Task: estimate the PBEsol result for Ta2O5 (space group #55) (+2% uniaxial deformation along [100]) (remark: doubtful).
Answer: hole mass (harmonic mean over directions) 5.186 m_e

Task: estimate the TASK result for Cs3SO4H (space group #215) (-1% uniaxial deformation along [111]).
Answer: hole mass (harmonic mean over directions) 0.699 m_e

Q: What does LDA+U give for LiLa2FeO6 (space group #148) (remark: not the ground state; doubtful)?
A: The hole mass (harmonic mean over directions) is 1.368 m_e.

Q: What does SCAN give for K2SnBr6 (space group #225) (constrained to the K2SnCl6 lattice) (remark: doubtful)?
A: The hole mass (harmonic mean over directions) is 0.832 m_e.

Task: estimate the r²SCAN+D3(BJ) result for HfSnS2Se2 (space group P-3m1).
Answer: hole mass (harmonic mean over directions) 0.353 m_e

Task: estimate the r2SCAN result for Hf2Ni2AlAs (space group I-42d) (-1% uniaxial strain along [001]).
Answer: hole mass (harmonic mean over directions) 0.593 m_e, energy relative to the unstrained cell 1.114 meV/atom and uniaxial stress, positive in tension -2.155 GPa

Q: What does r2SCAN give for Fr3YLu2S6 (space group #12)?
A: The hole mass (harmonic mean over directions) is 0.592 m_e.

Task: estimate the r²SCAN+rVV10 result for C2As2F12N2Te4 (space group #14) (external pressure of 4 GPa) (remark: doubtful).
Answer: hole mass (harmonic mean over directions) 1.933 m_e